DFT results

We ran DFT (r2SCAN) on the (101) facet of Al8 Fe4 Sc1 [I4/mmm] (terminated by Al over Fe$_{2}$Al$_{2}$) and found that its workfunction is 4.26 eV.
We ran DFT (r2SCAN) on the (101) facet of Ga2 Pd5 Y1 [I4/mmm] (terminated by Pd over Ga, Pd and Y) and found that its workfunction is 4.29 eV.
We ran DFT (r2SCAN) on the (100) facet of L12 Ni$_{3}$Ge [Pm-3m] (terminated by 2 Ni over NiGe) and found that its workfunction is 4.88 eV.
When the (10-11) surface of Dy2Co7B3 [P6/mmm] (ending in Co (out of CoB) over Dy) is calculated with DFT (r2SCAN), the workfunction is 4.00 eV.
When the (104) facet of Al1 In3 Sc4 [P4/mmm] (terminated by Al1 In3 Sc4 over Al1 In3 Sc4) is calculated with DFT (r2SCAN), the workfunction is 4.01 eV.
We ran r2SCAN+rVV10 on the (021) surface of ScTeSe [Cmcm] (ending in Se over Te) and found that its workfunction is 4.99 eV.
When the (010) surface of Ag2HgSnTe2S2 [Fmm2] (ending in Ag2Te2 over HgSnS2) is calculated with r2SCAN+rVV10, the workfunction is 5.25 eV.
When the (100) facet of Co1 La2 Mg1 [C2/m] (terminated by La over La and Co) is calculated with DFT (r2SCAN), the workfunction is 2.47 eV.
We ran DFT (r2SCAN) on the (100) facet of Fe2 Zn20 Zr1 [Fd-3m] (terminated by a half-occupied layer of Fe$_{2}$Zn$_{2}$ over Zn) and found that its workfunction is 4.24 eV.
We ran r2SCAN+rVV10 on the (01-15) facet of Se1 Sn2 Te1 [R3m] (terminated by a half-occupied layer of SnTe over Sn) and found that its workfunction is 3.92 eV.
When the (311) surface of GaMo4Te4Se4 [F-43m] (ending in TeSe over Ga) is calculated with DFT (r2SCAN), the workfunction is 5.04 eV.
We ran DFT (r2SCAN) on the (103) facet of In2 Zn1 Zr3 [P4/mmm] (terminated by Zr over ZrZnIn$_{2}$) and found that its workfunction is 4.18 eV.